1. Al2Y in Fd-3m, r2SCAN structure: HSE06 + Boltzmann transport with a constant relaxation time (remark: the same calculation in r2SCAN missed its lab check on Hall coefficients for a constant mean free path) ordinary weak-field Hall coefficient at 295 K (negative if electron-like) 3.22 ×10⁻¹⁰ m³/C
2. (0001) facet of LaF3, reaction La(CH3)* + F* + Al(CH3)3(g) → La(CH3)2* + AlF(CH3)2(g) at a top La atom (originally bonded to 9 F), 1.33 nm² cell: r²SCAN+rVV10 (remark: not checked against measurements) reaction energy of the ligand's uptake 0.90 eV
3. amorphous In-Ga-Zn oxide (In:Ga:Zn = 1:1:4), Zn atom (bonded to 4 O; 2.97 Å from the defect) at interstitial H (charge -1; as H on metal; nearest metals Ga at 1.6 Å, Zn at 2.6 Å, Zn at 2.9 Å, Zn at 3.0 Å and Zn at 3.0 Å): r2SCAN meta-GGA (remark: such values missed their lab check; a learned potential made the glass; usually not the lowest form at this charge) quadrupole coupling C_Q of ⁶⁷Zn -22.7 MHz, field-gradient asymmetry η 0.45
4. InGaZnO4 in the amorphous phase, O atom (bonded to 3 In and 1 Zn; 3.35 Å from the defect) at interstitial H (charge -1; as a hydroxyl; nearest metals Ga at 2.4 Å, In at 2.6 Å, Ga at 2.7 Å, Zn at 2.8 Å and In at 3.3 Å): r2SCAN meta-GGA (remark: not checked against measurements; a learned potential made the glass; it may ionize in a larger cell; metals trap two of the electrons, and in HSE06 such forms are almost never as stable as charge +1; without the cell's charged background, about 0.2 eV higher per unit of positive charge; with the core hole its sign may differ) initial-state O 1s binding-energy shift (relative to its element's mean in the defect-free film) 0.06 eV, initial-state O 1s binding-energy shift (relative to the same atom without the defect) -0.21 eV
5. gas-phase dissociative electron attachment e⁻ + NbO(OMe)3 → NbO(OMe)2 + OCH3⁻: r²SCAN-D4//ωB97X-D3(BJ) (remark: not checked against measurements) thermochemical threshold energy at 0 K 3.09 eV
6. hydroxylated m-ZrO2(-111) with 4.5 × 10¹⁴ bridging OH/cm², reaction O-H* + Hf(NMe2)4 → O-Hf(NMe2)3* + HNMe2 (Hf(NMe2)4 = tetrakis(dimethylamido)hafnium) at a full inhibitor layer of butanethiol (bound by BuSH + OH* → C4H9S* + H2O; 3.0 per nm²), 1.33 nm² cell: ωB97M-V//r²SCAN+rVV10 (remark: not checked against measurements) transition-state energy (relative to the separated reactants) 0.09 eV, activation barrier (from the adsorbed state) 1.26 eV, shift of the transition-state energy by the inhibitor (inhibited less uninhibited surface, each at its best site) 2.72 eV, reaction energy (from the separated reactants to the adsorbed products) -0.95 eV, reaction energy (from the separated reactants to the separated products) -0.70 eV
7. the aqueous half-reaction [CeF6]²⁻ + e⁻ ⇌ [CeF6]³⁻: r²SCAN-D4/SMD//B3LYP-D4 with 12 explicit outer waters (remark: the method's mean absolute error on like measurements is 0.30 V; Ce's f orbital was held fixed, which can move it by several kJ/mol) standard reduction potential vs SHE -0.07 V
8. isolated system of one neutral boron atom and one neutral potassium atom, lowest electronic state found, spin-unrestricted: scalar-relativistic r²SCAN net number of unpaired spins (1.3 Å apart) 2, net number of unpaired spins (1.4 Å apart) 2, net number of unpaired spins (1.5 Å apart) 2, net number of unpaired spins (1.6 Å apart) 2, net number of unpaired spins (1.8 Å apart) 2, net number of unpaired spins (2 Å apart) 2